At the binary-encounter-Bethe (BEB) theory on Hartree-Fock orbitals with an ωB97M-V threshold level, gaseous SiH3O (name: siloxy radical) shows a maximum total electron-impact ionization cross section of 5.14 Å². At the binary-encounter-Bethe (BEB) theory on Hartree-Fock orbitals with an ωB97M-V threshold level, gaseous GaMe2(nPr) (name: dimethyl(propyl)gallium) (remark: not checked against measurements) shows a maximum total electron-impact ionization cross section of 17.3 Å² and an energy of the electron-impact ionisation cross-section maximum of 74 eV. At the binary-encounter-Bethe (BEB) theory on Hartree-Fock orbitals with an ωB97M-V threshold level, gaseous ScCl3(NH3) (name: amminetrichloroscandium) (remark: not checked against measurements; Hartree-Fock's electronic state may differ from DFT's) shows a maximum total electron-impact ionization cross section of 15.2 Å² and an energy of the electron-impact ionisation cross-section maximum of 72 eV. According to binary-encounter-Bethe (BEB) theory on Hartree-Fock orbitals with an ωB97M-V threshold, gaseous AuMe2 (name: dimethylgold) (remark: not checked against measurements; Hartree-Fock's electronic state may differ from DFT's) has a maximum total electron-impact ionization cross section of 12.1 Å² and an energy of the electron-impact ionisation cross-section maximum of 74 eV.